Q: What does ωB97X-D3(BJ) give for gaseous ZrCl3(hfac)⁻ (doublet, anion of: trichloro(hexafluoroacetylacetonato)zirconium)?
A: The shortest Zr–Cl bond length (central atom to ligand) is 2.388 Å, the longest center-to-ligand Zr–Cl distance is 2.430 Å, the shortest Zr–O bond length (central atom to ligand) is 2.011 Å, the longest center-to-ligand Zr–O distance is 2.042 Å, the smallest Cl–Zr–Cl valence angle is 94 deg and the largest angle subtended at Zr by two Cl atoms is 117 deg.